We ran transition-state theory on r2SCAN+rVV10 on the reaction Hf(NMe2)4 → C8H23HfN4* + H* (by C-H scission; Hf(NMe2)4 = tetrakis(dimethylamido)hafnium) at a full inhibitor layer of imidazole (bound by imidazole → C3H3N2* + ½ H2; 6.1 per nm²) on bare (110) face of tungsten (cell footprint 1.48 nm², gas pressure set to 10 Pa) (remark: not checked against measurements; from a constrained structure, not a true saddle; the final products' energy is unknown; the inhibitors move aside, over an unknown barrier; with estimated vibrations) and found that its log10 of net reaction events per site per second at 150 °C, disregarding competing reactions is -35.0, its log10 of net reaction events per site per second at 250 °C, disregarding competing reactions is -29.6 and its log10 of net reaction events per site per second at 350 °C, disregarding competing reactions is -25.9. When the reaction Ru(tmm)(CO)3 → Ru(tmm)(CO)2* + CO* (Ru(tmm)(CO)3 = tricarbonyl(trimethylenemethane)ruthenium) at a full inhibitor layer of (3-aminopropyl)triethoxysilane (bound by APTES → SiC9H22NO3* + ½ H2; 1.3 per nm²) on bare Ru(0001) (1.57 nm² cell, gas at 10 Pa) is calculated with transition-state theory on optB88-vdW//r2SCAN+rVV10 (remark: not checked against measurements; from a constrained structure, not a true saddle; the inhibitors move aside, over an unknown barrier; the rate leaves out the wait in a deeper state, so may be far too fast; the top may be a constrained point on the way into the layer; with estimated vibrations), the log10 of net reaction events per site per second at 150 °C, disregarding competing reactions is 0.1, the log10 of net reaction events per site per second at 250 °C, disregarding competing reactions is -0.3 and the log10 of net reaction events per site per second at 350 °C, disregarding competing reactions is -0.4. When the reaction C2H3O2* + H2 → AcOH + H* at a full inhibitor layer of acetic acid (bound by AcOH → C2H3O2* + ½ H2; 5.2 per nm²) on bare cubic TaN(100), distorted (1.54 nm² cell, gas at 10 Pa) is calculated with transition-state theory on rev-vdW-DF2//r2SCAN+rVV10 (remark: r2SCAN+rVV10 missed its lab check on layers' densities and losses; a structure isn't fully relaxed; the ideal slab's distortion is peculiar to this cell; the top comes before the co-reactant splits), the log10 of net reaction events per site per second at 150 °C, disregarding competing reactions is -24.1, the log10 of net reaction events per site per second at 250 °C, disregarding competing reactions is -17.9, the log10 of net reaction events per site per second at 350 °C, disregarding competing reactions is -13.8 and the log10 of net reaction events per site per second at 450 °C, disregarding competing reactions is -10.9. We ran transition-state theory on r2SCAN+rVV10 on the reaction O-H* + Hf(NEtMe)4 → O-Hf(NEtMe)3* + HNEtMe (Hf(NEtMe)4 = tetrakis(ethylmethylamido)hafnium) at a full inhibitor layer of aniline (bound by aniline + OH* → C6H6N* + H2O; 4.2 per nm²), less one molecule per cell, on non-crystalline HfO2 with 6.7 surface OH groups per square nanometer (cell footprint 1.19 nm², gas pressure set to 10 Pa) (remark: not checked against measurements; a surface atom is drawn up, over an unknown barrier; an unconfirmed saddle; crowded by its periodic images; one patch of a glass that a learned potential made; with estimated vibrations) and found that its log10 of net reaction events per site per second at 150 °C, disregarding competing reactions is -8.5, its log10 of net reaction events per site per second at 250 °C, disregarding competing reactions is -7.7 and its log10 of net reaction events per site per second at 350 °C, disregarding competing reactions is -7.2. When the reaction Mo(CO)6 → Mo(CO)5* + CO at a full inhibitor layer of (dimethylamino)dimethyl(octyl)silane (bound by SiMe2(nOct)(NMe2) + H* → SiC10H23* + C2H7N; 2.8 per nm²) on non-crystalline SiO2 with 4.1 surface OH groups per square nanometer (cell footprint 1.45 nm², gas pressure set to 10 Pa) is calculated with transition-state theory on r2SCAN+rVV10 (remark: not checked against measurements; a higher saddle may lie on the way; an unconfirmed saddle; one patch of a glass that a learned potential made; the separated products may be too high; the slab has a lower form; with estimated vibrations), the log10 of net reaction events per site per second at 150 °C, disregarding competing reactions is -26.1, the log10 of net reaction events per site per second at 250 °C, disregarding competing reactions is -21.2 and the log10 of net reaction events per site per second at 350 °C, disregarding competing reactions is -17.8. When the reaction RuCpEt(CO)2 → Ru(C5H5)(CO)2* + Et* (RuCpEt(CO)2 = dicarbonyl(cyclopentadienyl)(ethyl)ruthenium) on bare Co(0001) (0.84 nm² cell, gas at 10 Pa) is calculated with transition-state theory on optB88-vdW//r2SCAN+rVV10 (remark: r2SCAN+rVV10 missed its lab check on sticking probabilities; a lower path may exist; a structure isn't fully relaxed; with estimated vibrations), the log10 of net reaction events per site per second at 150 °C, disregarding competing reactions is 4.2, the log10 of net reaction events per site per second at 250 °C, disregarding competing reactions is 4.2, the log10 of net reaction events per site per second at 350 °C, disregarding competing reactions is 4.1 and the log10 of net reaction events per site per second at 450 °C, disregarding competing reactions is 4.0. We ran transition-state theory on rev-vdW-DF2//r2SCAN+rVV10 on the reaction [C2H3O2]* + Mo(CO)6 → [C2H3O2]Mo(CO)5* + CO at a full inhibitor layer of acetic acid (bound by AcOH → C2H3O2* + ½ H2; 5.6 per nm²), less one molecule per cell, on pristine (100) surface of TiN (cell footprint 1.78 nm², gas pressure set to 10 Pa) (remark: not checked against measurements; an upper limit; assumes that the by-product leaves freely; other bonds change too; the final products' energy is unknown; with estimated vibrations) and found that its log10 of net reaction events per site per second at 150 °C, disregarding competing reactions is -12.1, its log10 of net reaction events per site per second at 250 °C, disregarding competing reactions is -10.3 and its log10 of net reaction events per site per second at 350 °C, disregarding competing reactions is -9.1. When the reaction Ru(EtCp)2 → C14H17Ru* + H* (by C-H scission; Ru(EtCp)2 = bis(ethylcyclopentadienyl)ruthenium) at a full inhibitor layer of octylphosphonic acid (bound by OctPO3H2 → PC8H18O3* + ½ H2; 5.4 per nm²), less one molecule per cell, on bare Cu(111) (1.48 nm² cell, gas at 10 Pa) is calculated with transition-state theory on optB88-vdW//r2SCAN+rVV10 (remark: not checked against measurements; from a constrained structure, not a true saddle; the final products' energy is unknown; the inhibitors move aside, over an unknown barrier; the reference layer relaxed to a lower form; with estimated vibrations), the log10 of net reaction events per site per second at 150 °C, disregarding competing reactions is -36.0, the log10 of net reaction events per site per second at 250 °C, disregarding competing reactions is -29.2 and the log10 of net reaction events per site per second at 350 °C, disregarding competing reactions is -24.6. When the reaction C7H5O2* + H* → PhCOOH at a full inhibitor layer of benzoic acid (bound by PhCOOH + OH* → C7H5O2* + H2O; 4.5 per nm²) on amorphous Al2O3 with 7.2 OH per nm² (1.11 nm² cell) is calculated with transition-state theory on HSE06-D3(BJ)//r2SCAN+rVV10 (remark: r2SCAN+rVV10 missed its lab check on layers' densities and losses; one patch of a glass that a learned potential made; the saddle may be that of another motion; the slab has a lower form), the log10 of net reaction events per site per second at 150 °C, disregarding competing reactions is -1.8, the log10 of net reaction events per site per second at 250 °C, disregarding competing reactions is 1.1, the log10 of net reaction events per site per second at 350 °C, disregarding competing reactions is 3.1 and the log10 of net reaction events per site per second at 450 °C, disregarding competing reactions is 4.5. When the reaction MoO2Br2 → MoO2Br* + Br* at a full inhibitor layer of butanethiol (bound by BuSH → C4H9S* + ½ H2; 5.9 per nm²) on bare (110) face of molybdenum (cell footprint 1.54 nm², gas pressure set to 10 Pa) is calculated with transition-state theory on optB88-vdW//r2SCAN+rVV10 (remark: not checked against measurements; from a constrained structure, not a true saddle; other bonds change too; the adsorbed precursor is ionized, so this holds only at about one per cell; the inhibitors move aside, over an unknown barrier; the top may be a constrained point on the way into the layer; with estimated vibrations), the log10 of net reaction events per site per second at 250 °C, disregarding competing reactions is -14.9, the log10 of net reaction events per site per second at 400 °C, disregarding competing reactions is -11.8 and the log10 of net reaction events per site per second at 550 °C, disregarding competing reactions is -9.8. When the reaction N-H* + Ru(EtCp)2 → N-Ru(EtCp)* + EtCpH (Ru(EtCp)2 = bis(ethylcyclopentadienyl)ruthenium) at a full inhibitor layer of (3-aminopropyl)triethoxysilane (bound by APTES → SiC9H22NO3* + H*; 1.7 per nm²), less one molecule per cell, on amorphous Si3N4 with 4.3×10¹⁴ cm⁻² NH2 and 4.3×10¹⁴ cm⁻² NH (cell footprint 1.16 nm², gas pressure set to 10 Pa) is calculated with transition-state theory on ωB97M-V//r2SCAN+rVV10 (remark: not checked against measurements; an unconfirmed saddle; its edge-sharing tetrahedra may be unusually reactive; one patch of a glass that a learned potential made; the separated products may be too high; the slab has a lower form; with estimated vibrations), the log10 of net reaction events per site per second at 150 °C, disregarding competing reactions is -22.3, the log10 of net reaction events per site per second at 250 °C, disregarding competing reactions is -17.3 and the log10 of net reaction events per site per second at 350 °C, disregarding competing reactions is -14.7. We ran transition-state theory on r2SCAN+rVV10 on the reaction C2H3O2* + H2 → AcOH + H* at a full inhibitor layer of acetic acid (bound by AcOH → C2H3O2* + ½ H2; 7.2 per nm²) on bare (111) face of platinum (cell footprint 1.67 nm², gas pressure set to 10 Pa) (remark: this method missed its lab check on layers' densities and losses; a bond of the adsorbed molecule is much longer than in the gas) and found that its log10 of net reaction events per site per second at 150 °C, disregarding competing reactions is 1.1, its log10 of net reaction events per site per second at 250 °C, disregarding competing reactions is 1.4, its log10 of net reaction events per site per second at 350 °C, disregarding competing reactions is 1.7 and its log10 of net reaction events per site per second at 450 °C, disregarding competing reactions is 1.9.